When IrRu$_{15}$Si$_{16}$ [Fm$\bar{3}$m] is calculated with r2SCAN meta-GGA, the ΔE$_f$ is -0.63 eV atom⁻¹.